crystal; symmetry; case; observed; functional; remark; result
WVN2Se2; P4/mmm, #123; +3% isotropic strain within the (001) plane; -; PBE; -; largest spin moment on one atom 1.097 μB
alpha-FeSO4; -; ferromagnetic; FeSO4 (orthorhombic, Cmcm): ordered moment 4.1 μB (for Fe, 4.2 K); HSE06; -; largest spin moment on one atom 3.723 μB
Ruddlesden-Popper Sr3Fe2O6; I4/mmm; +2.4% biaxial strain in the (110) plane; -; PBE; -; "largest spin moment on one atom 3.509 μB; energy relative to the unstrained cell 10.48 meV/atom; mean in-plane stress, positive in tension 5.028 GPa"
VBN2; P-6m2, #187; -; -; rVV10; "not the ground state; doubtful"; largest spin moment on one atom 0.845 μB